Within r2SCAN+U+rVV10, Co3K6Cl14 [No. 1] is found to have a magnetisation of 0.093 T.

Within r2SCAN with spin–orbit coupling, LaCo5 [Cmmm] is found to have a magnetic anisotropy constant of 0.87 MJ/m³, a magnetic anisotropy energy of 0.097 meV per magnetic atom, a magnetic anisotropy field of 2.1 T, a magnetic hardness parameter of 1.00 and a bound on the energy product of 216 kJ/m³. In the lab, LaCo5 (P6/mmm) shows a magnetic anisotropy constant of 6.3 MJ/m³ (298 K).

Within r2SCAN meta-GGA, Zn2IrRh [No. 8] is found to have a field gradient's asymmetry (Rh) of 0.79, a field gradient Vzz (Ir) of -4.35 ×10²¹ V/m², a field gradient's asymmetry (Ir) of 0.63, a quadrupole coupling size (Ir) of 85.8 MHz and a highest NQR line (Ir) of 45.6 MHz.

Within r2SCAN+rVV10, AlGaHgTe2Se2 [No. 5] is found to have a field gradient Vzz (Hg) of -11.4 ×10²¹ V/m², a field gradient's asymmetry (Hg) of 0.06, a quadrupole coupling size (Hg) of 107 MHz and a highest NQR line (Hg) of 53.4 MHz.

GeBi2Te4 on In2Se3-tet was studied in r2SCAN+rVV10, where its interface dipole equals 0.006 eV.

Within r2SCAN with spin–orbit coupling, Ga2CuIr4Mn [No. 123] is found to have an orbital moments (spins along b, Mn) of 0.066 μB, an orbital moments (spins along b, Ir) of -0.014 μB and an orbital moments (spins along c, Ir) of -0.010 μB.

a rhombohedral AlF3(0001)/monoclinic Nb2O5(100) stack was studied in r2SCAN+rVV10, where its work of separation equals 1.17 J/m² and its interface dipole equals 2.46 eV.

Within r2SCAN with HSE06's shift, non-crystalline S68Sb32 is found to have a calculated Tauc gap of 1.863 eV and a refractive index at 1550 nm of 2.592.

amorphous Co67B26Zr7 was studied in r2SCAN meta-GGA (remark: a learned potential made the glass; the density missed its lab check), where its mean coordination by solid-angle shells equals 11.885 and its mean bond length by solid-angle shells equals 2.421 Å.

Within r2SCAN with spin–orbit coupling, RuCo3Y2 [No. 166] is found to have an orbital moments (spins along c, Y) of -0.013 μB, an orbital moments (spins along c, Ru) of 0.042 μB, an orbital moments (spins along a, Y) of -0.011 μB and an orbital moments (spins along a, Ru) of 0.038 μB.

Within r2SCAN shifted to the HSE06 gap, Sr3CdIrO6 [R-3c] is found to have a refractive index at 589 nm of 1.04.

Within r2SCAN meta-GGA, BiNa2F6 [No. 136] is found to have an electron density of states mass of 4.3 m_e, an effective density of conduction states at 300 K of 2.2e+20 per cm³, a distance to the next conduction band of its spin of 0.00 eV, a hole mass of 19 m_e, a hole density of states mass of 20 m_e and an effective density of valence states at 300 K of 2.3e+21 per cm³.

Within r2SCAN meta-GGA, the 193Ir Mössbauer resonance in Ga2IrRhCa [No. 119] is found to have a quadrupole splitting (Ir) of 3.55 mm/s, a field gradient Vzz (Ir) of 23.0 ×10²¹ V/m² and a field gradient's asymmetry (Ir) of 0.00.

Al2ZnGeN4 [No. 121] was studied in r2SCAN meta-GGA, where its largest Pockels coefficient equals 0.17 pm/V, its largest n3r equals 1.82 pm/V and its largest n3r over the permittivity along the field equals 0.21 pm/V.

The point defect Cl_O in Ba3ScCO3F7 [No. 63] (Wyckoff position 8g (0.1, 0.59, 0.25), chemical potential limit giving the lowest defect formation energy) was studied in r2SCAN with HSE06 band edges (remark: further charges may be stable), where its formation energy with Fermi level at valence band top (charge +1) equals -0.97 eV.

Within r2SCAN meta-GGA, the 197Au Mössbauer spectrum of Mg5Au2 [C2/c] is found to have a quadrupole splitting (Au) of -1.22 mm/s, a field gradient Vzz (Au) of -11.3 ×10²¹ V/m² and a field gradient's asymmetry (Au) of 0.37.